Simulation summary

B1 YN, +1.6% biaxial (110) strain at constant perpendicular cell length; HSE06; calculated bandgap energy 1.09 eV [experiment: unstrained YN (Fm-3m): band gap 1.5 eV]